DFT results

glassy Si10Sb28Se57S5 | DFT-r2SCAN (remark: a learned potential made the glass) | static dielectric constant ε_0: 15.9
amorphous B43Al33Si24 oxide | DFT-r2SCAN (remark: a learned potential made the glass) | static dielectric constant ε_0: 5.01
glassy (HfO2)0.645(TiO2)0.262(Ta2O5)0.093 | DFT-r2SCAN (remark: a learned potential made the glass) | static dielectric constant ε_0: 20.5
glassy (La2O3)0.538(ZrO2)0.462 | DFT-r2SCAN (remark: a learned potential made the glass) | static dielectric constant ε_0: 26.7
glassy B0.34Y0.3Si0.19Al0.17O1.478N0.078 | DFT-r2SCAN (remark: a learned potential made the glass) | static dielectric constant ε_0: 9.16
glassy Si0.6Al0.25Ca0.15O0.992N0.489 | DFT-r2SCAN (remark: a learned potential made the glass) | static dielectric constant ε_0: 8.02
glassy Sb26Se52S22 | DFT-r2SCAN (remark: a learned potential made the glass) | static dielectric constant ε_0: 19.0
glassy Hf0.43La0.29Al0.28O0.787N0.619 | DFT-r2SCAN (remark: a learned potential made the glass) | static dielectric constant ε_0: 20.0
glassy As38Te33Se29 | DFT-r2SCAN (remark: a learned potential made the glass) | static dielectric constant ε_0: 16.9
glassy Ge20Te30Se50 (at.%) | DFT-r2SCAN (remark: a learned potential made the glass) | static dielectric constant ε_0: 13.2
glassy Sb40Te12S48 | DFT-r2SCAN (remark: a learned potential made the glass) | static dielectric constant ε_0: 27.9
glassy C50Si50 (density 2.539 g/cm³) | DFT-r2SCAN (remark: a learned potential made the glass) | static dielectric constant ε_0: 12.6
amorphous Sb22Ge15S50Te13 | DFT-r2SCAN (remark: a learned potential made the glass) | static dielectric constant ε_0: 15.3
glassy Ge20Te25Se55 | DFT-r2SCAN (remark: a learned potential made the glass) | static dielectric constant ε_0: 13.5
amorphous Sb30Ge15As5Se50 | DFT-r2SCAN (remark: a learned potential made the glass) | static dielectric constant ε_0: 19.0
glassy (SiO2)0.964(P2O5)0.036 | DFT-r2SCAN (remark: a learned potential made the glass) | static dielectric constant ε_0: 3.94
glassy Si28C35N37 (at.%, density 3.314 g/cm³) | DFT-r2SCAN (remark: a learned potential made the glass) | static dielectric constant ε_0: 10.6
amorphous La50Hf38Pb12 oxide | DFT-r2SCAN (remark: a learned potential made the glass) | static dielectric constant ε_0: 25.5
glassy (SiO2)0.701(Na2O)0.195(B2O3)0.104 | DFT-r2SCAN (remark: a learned potential made the glass) | static dielectric constant ε_0: 5.19
glassy (TiO2)0.604(HfO2)0.297(Al2O3)0.099 | DFT-r2SCAN (remark: a learned potential made the glass) | static dielectric constant ε_0: 21.0
glassy Si0.79Al0.13Y0.08O0.758N0.758 | DFT-r2SCAN (remark: a learned potential made the glass) | static dielectric constant ε_0: 7.92
glassy As45Se5S50 | DFT-r2SCAN (remark: a learned potential made the glass) | static dielectric constant ε_0: 9.21
glassy Si0.52Al0.29Y0.19O1.28N0.32 | DFT-r2SCAN (remark: a learned potential made the glass) | static dielectric constant ε_0: 9.05
glassy Si0.71La0.29O0.742N0.742 | DFT-r2SCAN (remark: a learned potential made the glass) | static dielectric constant ε_0: 12.4